{"compound": "Al4Ni5CoFe2", "space_group": "P-3m1", "method": "r²SCAN", "D_calc [g cm⁻³]": 6.79, "E_compound − E_competing phases [meV/atom]": 61, "atomisation energy per atom [eV/atom]": 4.76, "N(EF) [per eV per atom]": 0.69}